HSE06 on r2SCAN geometries gives an In atom (neighbours O at 2.08, 2.09, 2.12 and 2.50 Å; H at 1.92 Å; nearest metal Ga at 3.21 Å; 1.92 Å from the defect) at an O vacancy holding one H (charge +1; as H on metal; the missing O was bonded to 3 In; nearest metals In at 2.2 Å, In at 2.2 Å, In at 3.0 Å, Zn at 3.2 Å and In at 3.7 Å) in amorphous InGaZnO4 with a low mass density of 4.75 g cm⁻³ (remark: such values missed their lab check, which had only other elements; a learned potential made the glass) a nuclear quadrupole interaction constant C_Q(¹¹⁵In) of -198 MHz and an electric-field-gradient (EFG) asymmetry η of 0.76.